DFT results

With vdW-DF-cx, we obtain for a (11-20)-oriented surface of PtNi (P-6m2) (9.4 Å film) a work function of 4.94 eV.
With MACE-MPA-0 (machine-learned potential), we obtain for the (10-10) surface of Pb3SeTe2 (P-3m1) (11.6 Å film) a surface energy γ of 0.27 J/m2.
Calculations on Ba3NP (Pm-3m) with DFT (PBEsol) yield a calculated energy gap of 0.00 eV.
With PBE+D3(BJ), we obtain for a (11-20)-oriented surface of Al2O3 (R-3) (4.8 Å film) (remark: doubtful: it includes the strain energy of another functional's geometry) a surface energy γ of 1.76 J/m2. In the lab, Al2O3 (phase not stated) shows a mean surface energy of 0.905 J/m² (face).
With r2SCAN meta-GGA, we obtain for a B dopant on a Be site in BeTeO4 (I-4) (1 in 5) (remark: doubtful) a M_tot per cell of 0.259 Bohr magnetons and a maximum site-projected spin moment of 0.010 Bohr magnetons.
Calculations on Mo3VTe5S3 (Pm) with r²SCAN+D3(BJ) yield an average bond length from Te to its 3 closest atoms of 2.729 angstrom and an average bond length from S to its 3 closest atoms of 2.431 angstrom.
Calculations on SnZrS4 (Imma) with PBE0@PBE yield a calculated largest eigenvalue gap in the neighborhood of the Fermi level of 1.844 eV and a calculated energy separation between the highest filled and lowest empty states of 1.844 eV.
With HSE06 hybrid DFT, we obtain for a (11-20)-oriented surface of Cd2MgO3 (P3m1) (5.2 Å film) a calculated energy gap of 2.49 eV.
Calculations on a neutral Mg-on-Te antisite (site 1 of 5) in Zn2HgMg2Te5 (Cm) (30-atom cell, from the pure elements) with DFT (PBE) yield a defect formation energy of 2.25 eV.
Calculations on SnSiO4 (P21) with DFT (PBEsol) (remark: doubtful) yield a harmonic average of the effective mass of holes over crystal directions of 4.682 m_e.
Calculations on Pb substituting for Na in Cs2Na2PBr (P4mm) (25% Pb) with HSE06 hybrid DFT (remark: doubtful) yield a calculated largest eigenvalue gap in the neighborhood of the Fermi level of 0.692 eV.
With GFN1-xTB (tight binding), we obtain for TiMoS4 (P-6m2) (remark: doubtful: it relaxed to a cell whose proportions differ from the given one's by over 8%) a DOS near E_F (about ±0.4 eV) of 0.378 states/eV per atom.